orthorhombic Ca1 Pb1 S2 Sn2 Te2 [Imma, No. 74] by DFT-LDA (remark: doubtful: it includes the strain energy of another functional's geometry) → ΔE_mix vs. Imma CaPbSn2Te4 and Imma CaPbSn2S4 99.27 meV per atom